Simulation summary

Compound, Space group, Functional, Result
PbCdSn2Te2Se2, Pmmm, PET-MAD-S 1.6 (machine-learned potential), maximum zone-centre phonon frequency ω_max of the modelled cell 136.1 cm⁻¹
VTa4NbC6, P-3m1, PBEsol, DOS within ~0.4 eV of EF 0.365 states/eV per atom; Hill shear modulus 222.2 GPa; E_Hill 545.2 GPa; stiffness matrix element C11 615.5 GPa; stiffness matrix element C12 172.8 GPa; stiffness matrix element C13 212.5 GPa